compound & symmetry & case & method & remark & result \\
\hline
LiTbO2 & Pnma & electrons & r2SCAN+SOC & - & thermopower at 900 K for a doping level of 1e+18 cm⁻³ -723 μV/K; thermopower at 900 K for a doping level of 1e+19 cm⁻³ -525 μV/K; thermopower at 900 K for a doping level of 1e+20 cm⁻³ -330 μV/K; thermopower at 900 K for a doping level of 1e+21 cm⁻³ -153 μV/K \\
NiZr$_{3}$O & Cmcm, No. 63 & - & r2SCAN & - & rms displacement of O along the a axis at 298 K 0.074 Å; b-axis RMS displacement of O at 298 K 0.074 Å; O c-axis RMS displacement at 298 K 0.073 Å \\
Pt$_{3}$Co & Pm$\bar{3}$m, No. 221 & Co 2p, reference: CoTe2, in space group 164 & r2SCAN & - & Fermi-level-referenced binding energy (BE) 778.65 eV; core-level binding energy shift 0.59 eV; core-level shift excluding final-state screening 1.08 eV; final-state contribution to the CLS -0.48 eV \\
Al6(BO3)5F3 & P63/m & at 300 K & r2SCAN & - & frequency at 50% cumulative lattice thermal conductivity for 100 nm grains 135 cm^-1; frequency at 90% cumulative lattice thermal conductivity for 100 nm grains 332 cm^-1 \\
Sr$_{3}$SbBO$_{3}$ & P6$_{3}$/mmc, No. 194 & - & r2SCAN & - & highest phonon frequency ω$_{max}$ 1285 cm^-1; highest longitudinal-optic mode frequency at the Brillouin zone centre 1268 cm^-1; phonon band centre 336 cm^-1; Debye temperature from the mean lattice vibrational frequency 645 K; max. phononic bandgap width 291 cm^-1; ZPE 62.6 meV/atom \\
SrSiB$_{2}$O$_{6}$ & R$\bar{3}$, No. 148 & - & r2SCAN & - & root-mean-square displacement of Sr along one axis at 0 K 0.041 Å; root-mean-square displacement of Si along one axis at 0 K 0.040 Å; root-mean-square displacement of B along one axis at 0 K 0.050 Å; root-mean-square displacement of O along one axis at 0 K 0.053 Å \\
Cd2SeS & P3m1 & - & r2SCAN+rVV10 and r2SCAN & - & electron Fröhlich parameter α$_{e}$ 0.459; conduction-band polaron binding energy 14 meV; electron effective mass including polaronic renormalisation 0.14 m_0; hole polaron coupling constant (Froehlich alpha) 1.13; hole polaron binding energy 36 meV; polaron-renormalised hole mass 1.2 m_0 \\
FeMn$_{2}$Ge$_{5}$ & P$\bar{4}$n2, No. 118 & evaluated at temperature T = 600 K & r2SCAN & - & cubic force at classical thermal amplitudes (% of harmonic) 25; four-phonon percentage of the total scattering rate of heat-carrying phonons 12; wave-like tunneling share of κ$_{L}$ in percent 48 \\
GaAgP$_{2}$S$_{6}$ & C2, No. 5 & - & r2SCAN+SOC & - & intrinsic Seebeck coefficient along the direction of highest electrical conductivity at 900 K -392 μV/K; undoped Seebeck coefficient along the second-best conducting direction at 900 K -142 μV/K; thermoelectric power of the undoped crystal along its least conducting principal axis at 900 K -558 μV/K \\
BeSeO$_{3}$·H$_{2}$O & P2$_{1}$2$_{1}$2$_{1}$, No. 19 & - & r2SCAN & - & largest squared electromechanical coupling factor for thickness-shear vibration 0.8 %; maximum e$_{31}$,f 0.16 C/m²; largest energy harvesting figure of merit e$_{31}$,f²/ε 0.66 GPa \\
CuYBaSe$_{3}$ & Cmcm, No. 63 & Y 3d5/2 & HSE06 & - & binding energy E$_{B}$ (E$_{VBM}$ = 0) 155.59 eV \\
Zr$_{7}$Ca$_{2}$O$_{16}$ & R$\bar{3}$, No. 148 & mobile electrons & HSE06+SOC & - & maximum S²σ/τ at 300 K 11 ×10¹⁰ W/(m K² s); maximum S²σ/τ at 600 K 11 ×10¹⁰ W/(m K² s); maximum S²σ/τ at 900 K 11 ×10¹⁰ W/(m K² s) \\
ZrBaN$_{2}$ & P4/nmm, No. 129 & hole carriers & r2SCAN+SOC & - & thermopower at 300 K for a doping level of 1e+18 cm⁻³ 499 μV/K; thermopower at 300 K for a doping level of 1e+19 cm⁻³ 306 μV/K; thermopower at 300 K for a doping level of 1e+20 cm⁻³ 153 μV/K; thermopower at 300 K for a doping level of 1e+21 cm⁻³ 87 μV/K \\
Fe$_{2}$Ge$_{3}$O$_{8}$ & C2/m, No. 12 & evaluated at temperature T = 600 K & r2SCAN+U & - & a-axis lattice thermal conductivity of a single 100 nm grain 3.7 W/(m·K); κ$_{L}$ ∥ b (within one 100 nm grain) 5.1 W/(m·K); lattice thermal conductivity κ$_{L}$ of an individual 100 nm crystallite along the c axis 5.7 W/(m·K) \\
NiSi$_{64}$ & P$\bar{4}$3m, No. 215 & hole carriers & r2SCAN+SOC & The undoped crystal's own electrons and holes change the coefficient by 10 μV/K or more up to 10¹⁸ per cm³ at 600 K and up to 10¹⁹ at 900 K, and the second set's often at heavier doping and lower temperature too. Those values, of which some even have their sign reversed, hang on the gap, and on giving electrons and holes the same relaxation time. HSE06 gives these bands a gap of 0.98 eV & thermopower at 900 K for a doping level of 1e+18 cm⁻³ -23 μV/K; thermopower at 900 K for a doping level of 1e+19 cm⁻³ 266 μV/K; thermopower at 900 K for a doping level of 1e+20 cm⁻³ 276 μV/K; thermopower at 900 K for a doping level of 1e+21 cm⁻³ 90 μV/K \\
MoW$_{2}$S$_{6}$ & P3m1, No. 156 & - & r2SCAN+rVV10 and r2SCAN & - & average ħω_LO 47 meV \\